Computed values

r2SCAN gives SrLaNi₂N₂ in No. 31 a formation enthalpy of -0.79 eV/atom.
r2SCAN+rVV10 gives NaTh4Co4 in Pmmn a formation enthalpy of -0.09 eV/atom.